Calculations on Cr-doped tetragonal (P42/nmc) Hf0.5Zr0.5O2 with Cr on 12.5% of cation sites and compensating vacancies on 3.12% of O sites (zero stress, one Hf14Zr14Cr4O62 special quasirandom structure (SQS)) with DFT (PBEsol) (remark: not checked against measurements; the tetragonal cell is distorted, and is tetragonal only on average) yield a mean optical permittivity of 5.60.